Simulation summary

## ZrTaMo4 (space group Cmmm)
r²SCAN results
mass density: 10.73 g/cm3
nearest-neighbor distance averaged over all atoms: 2.754 Å
lattice constant a: 4.540 Å
cell parameter along the b axis: 9.859 Å
c: 4.538 Å
Zr-site bond length averaged over the 8 nearest neighbours: 2.852 Å

## orthorhombic Li2ScInS4 (space group P222_1)
HSE results
mass density: 2.742 g/cm3
nearest-neighbor distance averaged over all atoms: 2.450 Å
lattice constant a: 5.702 Å
cell parameter along the b axis: 11.25 Å
c: 5.700 Å
Li-site bond length averaged over the 4 nearest neighbours: 2.458 Å

## orthorhombic calcium zinc oxysulfide (space group Cmc2_1)
r²SCAN results
mass density: 3.675 g/cm3
nearest-neighbor distance averaged over all atoms: 2.111 Å
lattice constant a: 3.758 Å
cell parameter along the b axis: 6.503 Å
c: 11.36 Å
average first-shell bond length around the Zn site: 1.903 Å
expt.: CaZnOS (hexagonal, P63mc): density = 3.66 g/cm³ (calculated from lattice parameters)

## Nb4W2CoAl (space group R-3m)
r²SCAN results
mass density: 10.44 g/cm3
nearest-neighbor distance averaged over all atoms: 2.724 Å
lattice constant a: 4.529 Å
c: 22.18 Å
Al-site bond length averaged over the 8 nearest neighbours: 2.814 Å